First-principles data

| formula | symmetry | functional | result |
|---|---|---|---|
| orthorhombic AgBiS | Pnma | DFT (r2SCAN) | theoretical density 6.79 g/cc; crystal binding energy relative to isolated atoms 2.81 eV per atom |
| T′-La2PdO4 | I4/mmm | hybrid DFT (HSE06) | theoretical smallest direct band-gap energy Eg,dir 1.34 eV |